First-principles data

Task: estimate the r2SCAN meta-GGA result for Mg3PdGa (Pmmn).
Answer: elastic constant (C44) 17.1 GPa, elastic constant (C55) 39.6 GPa and elastic constant (C66) 29.3 GPa

Q: What does r2SCAN meta-GGA give for Zn₄Ni₃Sc₂ (Fmmm)?
A: The mean Bader charge (Sc) is 1.52 e, the mean Bader charge (Ni) is -0.64 e and the mean Bader charge (Zn) is -0.28 e.

Q: What does r2SCAN+rVV10 give for InLuBa₂Se₅ (Cmc2₁)?
A: The bulk modulus is 41 GPa.

Task: estimate the r2SCAN meta-GGA result for NiFe₂ (Cmcm).
Answer: absorption of a small sphere in water (400 to 700 nm) 15 μm²/μm³ and absorption of a small sphere in water (700 to 1350 nm) 5.0 μm²/μm³

Q: What does HSE06 hybrid DFT give for C₁₂H₁₅ClN₂OS (P-1)?
A: The calculated least direct gap is 4.39 eV and the calculated band gap with spin-orbit coupling is 4.36 eV.

Q: What does r2SCAN meta-GGA give for In₂Pr₂BaO₇ (P4₂/mnm)?
A: The electrons per atom (filled shells, In 5p) is 0.7, the band centre from the valence band top (filled shells, In 5p) is -2.93 eV, the electrons per atom (filled shells, O 2p) is 5.0 and the band centre from the valence band top (filled shells, O 2p) is -1.63 eV.

Q: What does r2SCAN+U give for MnFe₃P₄O₁₆ (Pmn2₁)?
A: The field gradient Vzz (Mn) is 2.72 ×10²¹ V/m², the field gradient's asymmetry (Mn) is 0.50, the quadrupole coupling size (Mn) is 21.7 MHz and the highest NQR line (Mn) is 6.22 MHz.

Task: estimate the r2SCAN meta-GGA result for InCoY₂C (P4/mmm).
Answer: interband ε2 (3 eV) 11 and interband ε2 (5 eV) 4.9

Task: estimate the r2SCAN meta-GGA result for In₃Pt₂Ca (Pn-3m).
Answer: states at the Fermi level per eV per atom of its element (Ca 3d) 0.32, states at the Fermi level per eV per atom of its element (Pt 5d) 0.21, states at the Fermi level per eV per atom of its element (In 5s) 0.10 and states at the Fermi level per eV per atom of its element (In 5p) 0.67

Task: estimate the r2SCAN+rVV10 result for TcCs₅O₄F₂ (Amm2).
Answer: mean Bader charge (Cs) 0.86 e, mean Bader charge (Tc) 2.08 e, mean Bader charge (O) -1.15 e and mean Bader charge (F) -0.88 e

Task: estimate the r2SCAN meta-GGA result for TcLi₂Na₃O₆ (C2/m).
Answer: volume 10.3 Å³/atom

Task: estimate the r2SCAN+rVV10 shifted to the HSE06 gap result for PtRb₂Po₂ (Immm).
Answer: refractive index at 589 nm (along a) 4.30, refractive index at 589 nm (along b) 4.10 and refractive index at 589 nm (along c) 2.32

Task: estimate the r2SCAN meta-GGA result for InFe₈Ti₃ (R3m).
Answer: mean Bader basin volume (Ti) 11.0 Å³, mean Bader basin volume (Fe) 14.0 Å³ and mean Bader basin volume (In) 17.7 Å³

Task: estimate the r2SCAN meta-GGA result for GaMnCrNb (F-43m).
Answer: absorption of a small sphere in water (400 to 700 nm) 6.7 μm²/μm³ and absorption of a small sphere in water (700 to 1350 nm) 2.5 μm²/μm³

Task: estimate the r2SCAN meta-GGA result for RhRuPuLi (F-43m).
Answer: mean Bader charge (Li) 0.84 e, mean Bader charge (Pu) 0.86 e, mean Bader charge (Ru) -0.78 e and mean Bader charge (Rh) -0.92 e

Task: estimate the r2SCAN meta-GGA result for Sn₄Ag₄Ca₃ (Immm).
Answer: electrons per atom (filled shells, Ag 4d) 9.8, band centre from the Fermi level (filled shells, Ag 4d) -5.16 eV, electrons per atom (filled shells, Sn 5s) 1.6, band centre from the Fermi level (filled shells, Sn 5s) -7.61 eV, electrons per atom (filled shells, Sn 5p) 3.5 and band centre from the Fermi level (filled shells, Sn 5p) -2.50 eV